With r²SCAN+rVV10, we obtain for the etch step *ZnCl + HCl(g) → *ZnCl-Cl + H (on 1 S) (HCl splitting its H-Cl bond; once the site has reacted with 1 HCl) on clean ZnS(110) in the B3 (zinc-blende) structure (1.22 nm² slab cell) (remark: the saddle covers only a later part of the step) a qTS(Zn) of the reacting atom (Bader) of 1.07 e, a qTS(S) of the reacting atom (Bader) of -0.86 e, a qTS(Cl) of the reacting atom (Bader) of -0.52 e and a qTS(H) of the reacting atom (Bader) of 0.35 e. Calculations on the reaction O-ZnCl* + H2O → O-Zn(OH)* + HCl (co-reactant's ligand exchange; following O-H* + ZnCl2 → O-ZnCl* + HCl; the grafted Zn is bonded to one O and two OH of the surface) on hydroxylated β-Ga2O3(010), with 5.8 terminal OH and 5.8 bridging OH per nm² (1.37 nm² cell) with r²SCAN+rVV10 (remark: the reference surface relaxed to a lower form) yield a Bader atomic charge Q(Zn) of the reacting atom in the transition-state structure of 1.36 e, a Bader atomic charge Q(Cl) of the reacting atom in the transition-state structure of -0.58 e, a Bader atomic charge Q(O) of the reacting atom in the transition-state structure of -1.19 e and a Bader atomic charge Q(H) of the reacting atom in the transition-state structure of 0.48 e. Calculations on the reaction O-ZnMe* + H → O-Zn* + CH4 (ligand's removal by a hydrogen atom; following O-H* + ZnMe2 → O-ZnMe* + CH4; the grafted Zn is bonded to one O of the surface) on α-cristobalite SiO2(101) with 4.9 single Si-OH groups per nm² (in-plane supercell area 1.63 nm²) with r²SCAN+rVV10 yield a Bader atomic charge Q(Zn) of the reacting atom in the transition-state structure of 0.92 e, a Bader atomic charge Q(C) of the reacting atom in the transition-state structure of -0.34 e and a Bader atomic charge Q(H) of the reacting atom in the transition-state structure of -0.07 e.